{"formula": "Ti3VCo2O (titanium vanadium cobalt oxide)", "sg": "Fd-3m", "xc": "PBEsol", "volume per atom [Å³/atom]": 11.9}